Calculated properties

InAl2B2As5 (space group R3m), (11-20) surface, 5.7 Å film | HISS | electron affinity 4.12 eV
tetragonal Ba2MgS2I2 (100) (space group I4/mmm, No. 139), thickness t = 7.4 Å | HSE06 | average nearest-neighbor distance 2.911 Å | distance between the top and bottom atomic planes of the slab 5.289 Å | minimum interatomic distance 2.416 Å
tetragonal Mg5Pd4Sn (110) (space group P4/mmm, No. 123), thickness t = 6.6 Å | HSE06 | calculated band gap 0.00 eV
tetragonal Mg2ScZrAu2Ag2 (space group P-4m2, No. 115), Zr-site Ta, 1/4 substitution | AM05 (remark: doubtful: it includes the strain energy of another functional's geometry) | substitution energy 1.60 eV